First-principles data

clean monoclinic HfO2(-111) slab, C atom (in C5H7O2; bonded to 3 H and C; one of 2 alike) of reacted acetylacetone (enol) (split into C5H7O2 (on Hf) and H (on O)), coverage 0.76 per nm² by HSE06 ΔSCF on r2SCAN+rVV10 geometries (remark: not checked against measurements; other products may be lower) → core-level C 1s binding-energy shift (relative to C bonded to 3 H and C in gaseous Hacac, 1.50 Å from its heavy neighbour) -0.64 eV
pristine RuAl(110), C atom (bonded to 3 H and Al, and to Ru of the surface; one of 2 alike) of intact adsorbed AlMe3, coverage 1.00 per nm² by r2SCAN ΔSCF on r2SCAN+rVV10 geometries (remark: not checked against measurements) → core-level C 1s binding-energy shift (relative to C bonded to 3 H and Al in gaseous AlMe3, after adding the adsorbate-free surface's work function) -0.95 eV, initial-state part of the C 1s shift (relative to C bonded to 3 H and Al in gaseous AlMe3, after adding the adsorbate-free surface's work function) 1.83 eV, final-state (screening) part of the C 1s shift (relative to C bonded to 3 H and Al in gaseous AlMe3, after adding the adsorbate-free surface's work function) -2.78 eV
low-cristobalite SiO2 (101) facet terminated by single silanols at 4.9/nm², C atom (in C2H5Cl3Ta; bonded to 3 H and C) of the adsorbed product of the step O-TaCl4* + BEt3 → O-TaEtCl3* + BEt2Cl (earlier: TaCl5 binds at O-H and loses Cl as HCl), coverage 0.61 per nm² by PBEsol ΔSCF on r2SCAN+rVV10 geometries (remark: not checked against measurements; the product may have lower forms) → core-level C 1s binding-energy shift (relative to C bonded to 3 H and C in gaseous BEt3) -0.05 eV
Si0.5Ge0.5(100)-(2×1):H with one H per dimer atom, C atom (in C5H3F6O2; bonded to H, O and 2 C) of reacted hexafluoroacetylacetone (enol) (turned into C5H3F6O2 (with H from the slab, on Si)), coverage 0.82 per nm² by PBEsol ΔSCF on r2SCAN+rVV10 geometries (remark: not checked against measurements; one random arrangement of the alloy; other products may be lower) → core-level C 1s binding-energy shift (relative to C bonded to O and 2 C in gaseous Hhfac, 1.23, 1.43 and 1.54 Å from its heavy neighbours) -2.49 eV
clean Mo(110) surface, C atom (bonded to 2 C and N, and to Mo of the surface; C-C 1.41 to 1.45 Å, C-N 1.43 Å, C-surface Mo 2.47 Å) of intact adsorbed benzotriazole, coverage 0.89 per nm² by r2SCAN ΔSCF on r2SCAN+rVV10 geometries (remark: not checked against measurements) → core-level C 1s binding-energy shift (relative to C bonded to N and 2 C in gaseous benzotriazole, 1.36, 1.39 and 1.41 Å from its heavy neighbours, after adding the adsorbate-free surface's work function) -1.44 eV, initial-state part of the C 1s shift (relative to C bonded to N and 2 C in gaseous benzotriazole, 1.36, 1.39 and 1.41 Å from its heavy neighbours, after adding the adsorbate-free surface's work function) 1.65 eV, final-state (screening) part of the C 1s shift (relative to C bonded to N and 2 C in gaseous benzotriazole, 1.36, 1.39 and 1.41 Å from its heavy neighbours, after adding the adsorbate-free surface's work function) -3.09 eV
clean (0001)-oriented α-Al2O3 surface, C atom (bonded to 3 H and N; C-N 1.47 Å; one of 5 alike) of intact adsorbed ZrCp(NMe2)3, coverage 0.73 per nm² by r2SCAN ΔSCF on r2SCAN+rVV10 geometries (remark: not checked against measurements; partly dissociated, with a bond stretched by over 18%; at best metastable, as a reacted form is lower) → core-level C 1s binding-energy shift (relative to C bonded to 3 H and N in gaseous ZrCp(NMe2)3) -0.35 eV, initial-state part of the C 1s shift (relative to C bonded to 3 H and N in gaseous ZrCp(NMe2)3) 0.47 eV, final-state (screening) part of the C 1s shift (relative to C bonded to 3 H and N in gaseous ZrCp(NMe2)3) -0.82 eV
bare (0001)-oriented β-Si3N4 surface, C atom (bonded to H and 2 C, and to N of the surface; C-C 1.46 to 1.57 Å, C-surface N 1.54 Å) of intact adsorbed aniline, coverage 0.67 per nm² by PBEsol ΔSCF on r2SCAN+rVV10 geometries (remark: not checked against measurements; the surface is metastable, as it has a lower form) → core-level C 1s binding-energy shift (relative to C bonded to H and 2 C in gaseous aniline, 1.39 and 1.40 Å from its heavy neighbours) 2.18 eV
(0001) face of ruthenium with 25% of its hcp hollows filled by oxygen in a 2×2 superstructure, C atom (in C2H6ClSi; bonded to 3 H and Si; one of 2 alike) of reacted SiMe2Cl2 (split into C2H6ClSi (on O and Ru) and Cl (on Ru)), coverage 0.99 per nm² by PBEsol ΔSCF on r2SCAN+rVV10 geometries (remark: not checked against measurements; other products may be lower; the hole is probably overscreened in this small cell) → core-level C 1s binding-energy shift (relative to C bonded to 3 H and Si in gaseous SiMe2Cl2, after adding the adsorbate-free surface's work function) -0.82 eV
SiO2 on 4H-SiC(11-20), C atom (bonded to 1 C at 1.47 Å and 3 Si at 1.79 to 1.82 Å; bonded to the added C; 7.3 Å into the 4H-SiC from the interface) at interstitial C (charge -2; 6.5 Å into the 4H-SiC from the interface) in a stack by HSE06 ΔSCF (remark: atoms' shifts narrowly missed their lab check; one small model of the interface) → core-level C 1s binding-energy shift (relative to the same atom without the defect) -1.85 eV
(-111)-oriented monoclinic ZrO2 after surface hydroxylation (4.5 × 10¹⁴ OH/cm² in bridging sites), C atom (bonded to H and 2 C; one of 5 alike) of intact adsorbed aniline, coverage 0.75 per nm² by PBEsol ΔSCF on r2SCAN+rVV10 geometries (remark: not checked against measurements; a bond of the surface opens) → core-level C 1s binding-energy shift (relative to C bonded to H and 2 C in gaseous aniline, 1.39 and 1.40 Å from its heavy neighbours) -0.60 eV
bare Pnma-NiSi(010) (shortest cell edge along b), C atom (in C2H3O; bonded to 3 H and C) of reacted acetic acid (split into C2H3O (on Ni and Si) and OH (on Si)), coverage 0.89 per nm² by RPBE ΔSCF on r2SCAN+rVV10 geometries (remark: not checked against measurements; the thin slab distorts; the surface is metastable, as it has a lower form; other products may be lower) → core-level C 1s binding-energy shift (relative to C bonded to 3 H and C in gaseous AcOH, after adding the adsorbate-free surface's work function) -2.65 eV
C (No. 227), N-B pair (N_C–B_C), charge 0, atom: C with 3 C at 1.53 to 1.54 Å and 1 B at 1.57 Å, 1.6 Å from the defect by HSE06 ΔSCF on r2SCAN geometries (remark: such values missed their lab check) → core-level C 1s binding-energy shift (relative to the perfect crystal) -1.28 eV
Ge(100)-(2×1) with two H atoms per dimer, one at each end, C atom (in C3H9Si; bonded to 3 H and Si; one of 3 alike) of the adsorbed product of the step Ge-H* + SiMe3(NMe2) → Ge-SiMe3* + HNMe2, coverage 0.78 per nm² by HSE06 ΔSCF on r2SCAN+rVV10 geometries (remark: not checked against measurements; the product may have lower forms) → core-level C 1s binding-energy shift (relative to C bonded to 3 H and Si in gaseous SiMe3(NMe2)) -0.89 eV
bare Si(100), with buckled dimers (p(2×2)), C atom (bonded to 3 H and S) of intact adsorbed MeSH, coverage 0.85 per nm² by HSE06 ΔSCF on r2SCAN+rVV10 geometries (remark: not checked against measurements; at best metastable, as a reacted form is lower; less sure, as electrons probably drifted into a level that the hole pulls down) → core-level C 1s binding-energy shift (relative to C bonded to 3 H and S in gaseous MeSH) -0.79 eV
pristine MgO(100), C atom (bonded to 2 H, N and C; one of 4 alike) of intact adsorbed Zr(NEtMe)4, coverage 0.71 per nm² by PBEsol ΔSCF on r2SCAN+rVV10 geometries (remark: not checked against measurements) → core-level C 1s binding-energy shift (relative to C bonded to 2 H, N and C in gaseous Zr(NEtMe)4) -0.69 eV
pristine AlN(10-10), C atom (in C4H12NSi; bonded to 3 H and Si; one of 2 alike) of reacted SiMe2(NMe2)2 (split into C4H12NSi (on Al and N) and C2H6N (on Al)), coverage 1.08 per nm² by PBEsol ΔSCF on r2SCAN+rVV10 geometries (remark: not checked against measurements; other products may be lower) → core-level C 1s binding-energy shift (relative to C bonded to 3 H and Si in gaseous SiMe2(NMe2)2) -0.58 eV
amorphous InGaZnO4 surface with OH at an areal density of 6.9 nm⁻², C atom (in C2H6GaO; bonded to 2 H, C and Ga) of the adsorbed product of the step O-GaEt2* + H2O → O-GaEt(OH)* + C2H6 (earlier: GaEt3 binds at O-H and loses Et as C2H6), coverage 0.86 per nm² by HSE06 ΔSCF on r2SCAN+rVV10 geometries (remark: not checked against measurements; one small patch, and a learned potential made the glass; the surface is metastable, as it has a lower form; the product may have lower forms) → core-level C 1s binding-energy shift (relative to C bonded to 2 H, C and Ga in gaseous GaEt3) 0.00 eV
Ir(111) surface with a 1/4 ML (2×2) oxygen overlayer in fcc hollow sites, C atom (bonded to O and Mo; one of 4 alike) of intact adsorbed Mo(CO)6, coverage 0.98 per nm² by PBEsol ΔSCF on r2SCAN+rVV10 geometries (remark: not checked against measurements; partly dissociated, with a bond stretched by over 18%; at best metastable, as a reacted form is lower; a bond of the surface opens) → core-level C 1s binding-energy shift (relative to C bonded to O and Mo in gaseous hexacarbonylmolybdenum, after adding the adsorbate-free surface's work function) -1.57 eV
pristine TiN(100), C atom (bonded to 2 H and 2 C; 3.2 Å above the adsorbate-free surface's top heavy atom) of intact adsorbed butanal, coverage 0.86 per nm² by RPBE ΔSCF on r2SCAN+rVV10 geometries (remark: not checked against measurements; the hole is probably overscreened in this small cell) → core-level C 1s binding-energy shift (relative to C bonded to 2 H and 2 C in gaseous butanal, 1.50 and 1.52 Å from its heavy neighbours, after adding the adsorbate-free surface's work function) -3.27 eV
pristine (001) facet of C54-type TiSi2, C atom (bonded to H, C and N) of intact adsorbed pyrrole, coverage 0.64 per nm² by RPBE ΔSCF on r2SCAN+rVV10 geometries (remark: not checked against measurements; the thin slab distorts; the surface is metastable, as it has a lower form) → core-level C 1s binding-energy shift (relative to C bonded to H, N and C in gaseous pyrrole, after adding the adsorbate-free surface's work function) -1.87 eV